{"formula": "Bi2GaAlO6", "sg": "P21/c", "xc": "r2SCAN shifted to the HSE06 gap", "refractive index at 589 nm (along b)": 2.47, "refractive index at 589 nm (at 6° from c)": 2.51, "refractive index at 589 nm (nearly perpendicular to the bc plane)": 2.51}